Q: What does PBEsol give for Al diffusion along the (21-31) twin boundary in hcp Ru (remark: the same calculation in r2SCAN missed its lab check)?
A: The energy of the substitutional Al above the most stable state of Al there is 0.00 eV, the energy of the pair of substitutional Al and a vacancy on Ru sites above the most stable state of Al there is 1.24 eV and the energy of the Al interstitial or interstitialcy above the most stable state of Al there is 1.09 eV.

Q: What does RPBE give for Al diffusion along the Σ13 (431)[-111] symmetric tilt grain boundary in fcc Cu (remark: the same calculation in r2SCAN missed its lab check)?
A: The energy of the substitutional Al above the most stable state of Al there is 0.00 eV, the energy of the pair of substitutional Al and a vacancy on Cu sites above the most stable state of Al there is 0.13 eV and the energy of the Al interstitial or interstitialcy above the most stable state of Al there is 0.16 eV.